Computed values

1. Ba4IrI2Br (#10): r2SCAN+rVV10 resistivity times mean free path along worst axis 195 ×10⁻¹⁶ Ω m²